Simulation summary

the reaction Al(CH3CH(CH2)CH3)(Cp)* → Al(Cp)* + CH3CH(CH2)CH3* on Al/Cu-terminated η2-CuAl(001) (axes b < c < a) was studied in rev-vdW-DF2, where its Al-C separation at the saddle point for the dissociating bond equals 2.41 Å, its magnitude of the imaginary frequency at the transition state in the rigid-slab approximation equals 84 cm-1, its net QTAIM charge on the adsorbate in the transition state equals -0.08 e and its zero-point energy correction to the forward activation energy equals -0.01 eV.

the reaction Al(CH3)(Cp)* → Al(Cp)* + CH3* on Al/Cu-terminated θ-CuAl2(101) was studied in rev-vdW-DF2, where its Al-C separation at the saddle point for the dissociating bond equals 2.12 Å, its magnitude of the imaginary frequency at the transition state in the rigid-slab approximation equals 46 cm-1, its net QTAIM charge on the adsorbate in the transition state equals 0.23 e and its zero-point energy correction to the forward activation energy equals -0.01 eV.